germanium substituting for a single rhodium atom 3.3 Å beneath the silicon-terminated (011) surface of RhSi in the MnP structure, cell edges b₀ < a₀ < c₀ / RPBE on rescaled rev-vdW-DF2 geometries (remark: the same calculation in rev-vdW-DF2 missed its lab check on pure metals; a whole plane shifted sideways, so it may depend on the slab's size; metastable, as a structure with a displaced host atom lies lower) / substitution energy (Ge taken from solid Ge, Rh returned to solid Rh): 2.75 eV
NiSi(111) surface (Ni/Si-terminated) containing one Si_Ni defect at a depth of 0.3 Å, cell edges b₀ < a₀ < c₀ / RPBE on rescaled rev-vdW-DF2 geometries (remark: the same calculation in rev-vdW-DF2 missed its lab check on pure metals) / substitution energy (Si taken from solid Si, Ni returned to ferromagnetic solid Ni): 1.18 eV / segregation energy (from the like site 4.0 Å deep, negative if this site is favored): -1.09 eV
substitutional Ag at the Ir site 3.5 Å below the Si-terminated IrSi(011) surface, cell edges b₀ < a₀ < c₀ / rev-vdW-DF2 (remark: this method missed its lab check on pure metals) / substitution energy (Ag taken from solid Ag, Ir returned to solid Ir): 1.29 eV
Si in place of one Ni atom in the top plane of the ferromagnetic Ni(111) surface / r2SCAN+rVV10 on rescaled rev-vdW-DF2 geometries (remark: the same calculation in rev-vdW-DF2 missed its lab check on pure metals) / substitution energy (Si taken from solid Si, Ni returned to ferromagnetic solid Ni): -1.79 eV / segregation energy (from the like site 4.0 Å deep, negative if this site is favored): -0.26 eV
Ag in place of one Ru atom 0.7 Å below the Ru(10-10) surface / rev-vdW-DF2 (remark: this method missed its lab check on pure metals) / substitution energy (Ag taken from solid Ag, Ru returned to solid Ru): 0.78 eV / segregation energy (from the like site 4.6 Å deep, negative if this site is favored): -0.94 eV
one copper atom replacing a host atom 1.9 Å beneath the (0001) face of ferromagnetic cobalt / r2SCAN+rVV10 on rescaled rev-vdW-DF2 geometries (remark: the same calculation in rev-vdW-DF2 missed its lab check on pure metals) / substitution energy (Cu taken from solid Cu, Co returned to ferromagnetic solid Co): 0.58 eV / segregation energy (from the like site 4.0 Å deep, negative if this site is favored): 0.10 eV
substitutional Al at the Pt site 4.0 Å below the Si-terminated PtSi(011) surface, cell edges b₀ < a₀ < c₀ / r2SCAN+rVV10 on rescaled rev-vdW-DF2 geometries (remark: the same calculation in rev-vdW-DF2 missed its lab check on pure metals) / substitution energy (Al taken from solid Al, Pt returned to solid Pt): 2.01 eV
Cl substituting for one Si atom at a depth of 1.5 Å in Si-terminated CoSi$_{2}$(111) / RPBE on rescaled rev-vdW-DF2 geometries (remark: the same calculation in rev-vdW-DF2 missed its lab check on pure metals; the thin clean slab is slightly more stable with its upper planes slid; metastable, as the impurity lies over 1 eV lower away from the site) / substitution energy (Cl taken from gaseous HCl minus ½ H2, Si returned to solid Si): 3.73 eV / segregation energy (from the like site 6.1 Å deep, negative if this site is favored): 0.11 eV
substitutional S at the Rh site 2.3 Å below the Al/Rh-terminated RhAl(110) surface, S moves off-site on relaxation / RPBE on rescaled rev-vdW-DF2 geometries (remark: the same calculation in rev-vdW-DF2 missed its lab check on pure metals) / substitution energy (S taken from gaseous H2S minus H2, Rh returned to solid Rh): 3.34 eV / segregation energy (from the like site 4.3 Å deep, negative if this site is favored): -0.78 eV
Pt substituting for one Cu atom at a depth of 5.4 Å in Cu(100) / BEEF-vdW on rescaled rev-vdW-DF2 geometries (remark: the same calculation in rev-vdW-DF2 missed its lab check on pure metals) / substitution energy (Pt taken from solid Pt, Cu returned to solid Cu): -0.59 eV
one tantalum atom incorporated on the tungsten sublattice of tetragonal WSi$_{2}$ at 3.1 Å below the silicon-terminated (112) face / rev-vdW-DF2 (remark: this method missed its lab check on pure metals) / substitution energy (Ta taken from solid Ta, W returned to solid W): -0.10 eV / segregation energy (from the like site 5.1 Å deep, negative if this site is favored): -0.02 eV
P in place of one Sc atom in the top plane of the Sc-terminated ScSi(010) surface, axes c < a < b, P relaxes off the site / rev-vdW-DF2 (remark: this method missed its lab check on pure metals; run without spin, though it may be magnetic; metastable, as the impurity lies over 1 eV lower away from the site) / substitution energy (P taken from gaseous PH3 minus 3/2 H2, Sc returned to solid Sc): 1.46 eV / segregation energy (from the like site 4.8 Å deep, negative if this site is favored): -1.15 eV
Si-terminated tetragonal MoSi$_{2}$(112) with Zr substituted for one first-layer Si atom / rev-vdW-DF2 (remark: this method missed its lab check on pure metals) / substitution energy (Zr taken from solid Zr, Si returned to solid Si): -0.27 eV / segregation energy (from the like site 4.4 Å deep, negative if this site is favored): -1.49 eV
Ta in place of one Al atom in the top plane of the Al-terminated Al3Ti(110) surface / r2SCAN+rVV10 on rescaled rev-vdW-DF2 geometries (remark: the same calculation in rev-vdW-DF2 missed its lab check on pure metals) / substitution energy (Ta taken from solid Ta, Al returned to solid Al): 2.19 eV / segregation energy (from the like site 5.4 Å deep, negative if this site is favored): 0.86 eV
Al/Ni-terminated NiAl(110) with one Al atom 4.2 Å below the surface replaced by Ag / RPBE on rescaled rev-vdW-DF2 geometries (remark: the same calculation in rev-vdW-DF2 missed its lab check on pure metals) / substitution energy (Ag taken from solid Ag, Al returned to solid Al): 1.68 eV
Au substituted at the Ta position in non-crystalline Ta$_{75}$Si$_{25}$, sample mean, one value per site / RPBE on r2SCAN geometries (remark: not checked against measurements; a learned potential made the glass) / substitution energy (against bulk Au and bulk Ta): 0.44 eV